First-principles data

[HSE06 ΔSCF on r²SCAN+rVV10 geometries] bare a-InGaZnO4, surface In atom (bonded to 3 O, and to Ru of the adsorbate; 0.7 Å below the adsorbate-free surface's top heavy atom) beside intact adsorbed RuCp2, θ = 0.86 nm⁻² (remark: its lab check passed, but had no case like this; one small patch, and a learned potential made the glass; its calibration, in a metal, may not carry over; a bond of the surface opens): core-level In 3d5/2 binding energy (from the vacuum level of the adsorbate-free surface, calibrated to one measured line) = 450.09 eV
[PBE0-D3(BJ) on r²SCAN+rVV10 geometries] non-crystalline SiO2, one CH4 molecule, at the bottleneck of one simulation cell, within a ring of 7 Si and 7 O, centered 2.26 Å from the nearest atom of the unperturbed glass, shortest contact H···O 2.13 Å (remark: not checked against measurements; a learned potential made the glass): barrier to permeation (highest point of the easiest path through the glass, relative to the free gas) = 1.45 eV, barrier to diffusion (highest point of the easiest path through the glass, relative to the lowest site) = 1.69 eV